With HISS, we obtain for an O3≡Si• dangling bond near the SiO2/Si0.75Ge0.25(001) interface, with the Si0.75Ge0.25 pseudomorphically strained to Si (3.6 Å into the amorphous SiO2 from interface 2, total charge 0, reaction: Si-H + NH3 → Si-NH2 + H2) (remark: one path at one site in one model; an end point may not be fully relaxed; the products have a lower arrangement; not checked against measurements) an E_final − [E(isolated neutral passivated site) + E(NH3, gas)] of -0.11 eV.